Simulation summary

At the PBE0 level, baddeleyite-type O$_{2}$Ti shows a calculated band gap of 4.59 eV. As measured, O2Ti (anatase, I41/amd) has a band gap of 3.2 eV (bulk).

At the DD-RSH-CAM level, Ba$_{2}$Nb$_{2}$O$_{7}$ (space group C2/m, monoclinic) (-3% [010] uniaxial strain) shows a calculated band gap of 7.68 eV.

According to r2SCAN meta-GGA, N$_{2}$SiZn (space group R3m, rhombohedral) (under +6.75% shear between [1$\bar{1}$00] and [0001]) has a calculated band gap of 1.11 eV.

At the N12-SX level, MnOsAl (space group P4/nmm) (+2% uniaxial strain along [100]) shows a calculated band gap of 0.00 eV.

At the HSE12s level, CuKSe (space group Cmcm, orthorhombic) shows a calculated band gap of 2.72 eV.

At the HISS level, Ti5Ru (space group Cmmm) shows a calculated band gap of 0.00 eV.

At the PBEsol+D3 level, orthorhombic BaSi2 (space group Pnma) (-1% uniaxial strain along [010]) shows a calculated band gap of 0.83 eV. When unstrained BaSi2 (orthorhombic BaSi2 type, Pnma) is measured, the band gap is 1.3 eV (300 K, indirect).

At the HSE06 hybrid DFT level, Ga$_{4}$HgP$_{4}$Se (space group R3m, rhombohedral) shows a calculated band gap of 1.66 eV.

According to revTPSS, AuPt (space group P6$_{3}$/mmc, hexagonal) has a calculated band gap of 0.00 eV. Experimentally, Au0.5Pt0.5 (alloy) has a band gap of 0 eV (metallic, no gap).

At the WC level, Sn2Si (space group P3m1) shows a calculated band gap of 0.00 eV.

According to DFT-LDA, Ag$_{2}$S$_{2}$Se$_{2}$SiZn (space group Pc, monoclinic) has a calculated band gap of 0.78 eV.

At the HISS level, HfMg$_{2}$O$_{6}$Ti (space group R3, rhombohedral) (-1.5% [0001] uniaxial strain) shows a calculated band gap of 6.25 eV.